Simulation summary

Crystal & Space group & System & Functional & Remark & E$_{surf}$ [J/m^2] \\
\hline
CoPdP & P4/nmm & (111) surface, no spin & DFT-r2SCAN & - & 1.5 \\
cubic niobium stannide & - & (111) surface & r2SCAN+rVV10 & - & 2.4 \\
HfTe3 & P21/m & (10-3) surface & r2SCAN+D4 & - & 0.2 \\
tetragonal LiBa$_2$ScO$_4$ & P4/mmm & (001) surface & DFT-r2SCAN & may be polar & 1.1 \\
monoclinic tin tetrahydride & C2/c & (31-1) surface & r2SCAN+rVV10 & - & 0.1 \\
Ba2YGaTe5 & Cmc21 & (131) surface & DFT-r2SCAN & - & 0.5 \\
monoclinic PbSi$_{23}$Se$_{48}$ & C2 & (13-1) surface & r2SCAN+rVV10 & - & 0.1 \\
monoclinic W$_3$I$_7$ & C2/c & (13-1) surface & DFT-r2SCAN & may be polar & 0.1 \\
cubic Sc$_6$Co$_{16}$Si$_7$ & Fm-3m & (100) surface & DFT-r2SCAN & - & 2.0 \\
monoclinic Ag$_4$CdSi$_2$S$_7$ & Cc & (11-1) surface & DFT-r2SCAN & - & 0.3 \\
trigonal La$_3$HgO$_2$ & P-3m1 & (01-11) surface & DFT-r2SCAN & - & 0.7 \\
Zr5C3As2 & R-3m & (01-15) surface & DFT-r2SCAN & - & 1.8 \\
rhombohedral Zr$_5$CN$_4$ & R-3m & (10-17) surface & DFT-PBEsol & - & 2.0 \\
tetragonal MgCdSn$_2$P$_4$ & I-4 & (100) surface & r2SCAN+rVV10 & - & 0.9 \\
orthorhombic TiCoPt & Cmcm & (010) surface & DFT-r2SCAN & - & 2.1 \\
Mg2PtAl & P63/mmc & (0001) surface & DFT-r2SCAN & - & 0.9 \\
orthorhombic SrAg$_2$Ga & Pnma & (211) surface & DFT-r2SCAN & - & 0.8 \\
triclinic Pb$_{16}$Zr$_{12}$Ti$_3$OsO$_{48}$ & P1 & (1-10) surface & DFT-r2SCAN & - & 1.1 \\
rhombohedral carbon dioxide & R-3c & (12-32) surface & r2SCAN+rVV10 & - & 0.1 \\
tetragonal Li$_2$HgSiSe$_4$ & I-42m & (112) surface & DFT-r2SCAN & - & 0.4 \\
Nb3Mo3SnSi & R3 & (0001) surface & DFT-r2SCAN & - & 2.5 \\
tetragonal ScZn$_8$Si$_7$Sb$_{16}$ & I-4 & (101) surface & DFT-r2SCAN & - & 0.6 \\
Cr3Ni7 & C2/m & (201) surface & DFT-r2SCAN & - & 2.5 \\
tetragonal Ti$_4$AlGe$_7$ & I-4m2 & (118) surface & DFT-PBEsol & - & 1.4 \\